{"formula": "Co2Ru2YLaB4", "sg": "C222, orthorhombic", "case": "+0.75% uniaxial strain along [100]", "xc": "rev-vdW-DF2", "electronic DOS in a window of about ±0.2 eV centered on the Fermi energy [states/eV per atom]": 0.282, "E(ε) − E(0) [meV/atom]": 0.678, "uniaxial stress (+ tensile, − compressive) [GPa]": 2.205}